Compound & Space group & Case & Method & Remark & Result \\
\hline
monoclinic Hf$_3$PtS$_2$Se$_6$ & P2/m, #10 & - & r²SCANh & - & calculated band gap 0.9 eV \\
tetragonal Sr$_4$CuAuBi$_2$ & P4/mmm, #123 & - & MACE-MPA-0 (machine-learned potential) & - & elastic constant C$_{44}$ 12.61 GPa; Poisson's ratio ν$_H$ in the Hill approximation 0.259; polycrystalline longitudinal sound velocity 2.684 km/s; polycrystalline transverse sound velocity 1.532 km/s; Debye temperature from elastic constants 159.6 K \\
cubic BaNbS$_3$ & Pm$\bar{3}$m, #221 & - & HISS & - & DOS near E$_F$ (about ±0.2 eV) 0.227 states/eV per atom \\
tetragonal ScIrSi$_3$ & I4mm, #107 & - & PBEsol & - & calculated density 6.638 g/cm^3; avg. NN distance r$_{NN}$ 2.436 Å; lattice parameter along the a axis 4.055 Å; c-axis lattice parameter 9.780 Å; mean distance between the scandium site and the 17 closest atoms 3.156 Å \\
trigonal SrRuFeO$_6$ & P$\bar{3}$1c, #163 & ε$_{biax}$ = -4.5% in the (0001) plane & M05 & doubtful & magnetization M 0.0 Bohr magnetons per atom \\
cubic BaFeO$_3$ & Pm$\bar{3}$m, #221 & +2.4% [111] uniaxial strain, lateral dimensions fixed & PET-OMat-S (machine-learned potential) & - & strain energy 5.161 meV atom⁻¹; uniaxial stress σ (positive in tension) 5.070 GPa \\
rhombohedral Sc$_2$TiInO$_6$ & R3, #146 & external pressure of 4 GPa & LAK & - & calculated band gap 0.0 eV \\
monoclinic BaYLiSe$_3$ & P2$_1$/m, #11 & - & AM05 & - & CBM effective mass 0.45 m0 \\
monoclinic Co$_3$Ni$_7$ & C2/m, #12 & - & PET-OMat-S (machine-learned potential) & - & VRH shear modulus G 96.54 GPa; Young's modulus E in the Hill approximation 247.8 GPa; Poisson's ratio ν$_H$ in the Hill approximation 0.284; polycrystalline longitudinal sound velocity 5.945 km/s; polycrystalline transverse sound velocity 3.268 km/s; Debye temperature from elastic constants 490.7 K \\
orthorhombic Zn$_3$P$_2$O$_8$ & Cmce, #64 & - & HSE06 & - & calculated smallest direct gap 5.234 eV \\
trigonal BaCdIrZn$_6$ & P3m1, #156 & - & r2SCAN & - & calculated band gap 0.0 eV \\
Sr2Tl2Se5 & Ima2 & - & r2SCAN & - & atomic volume 31 Å³/atom \\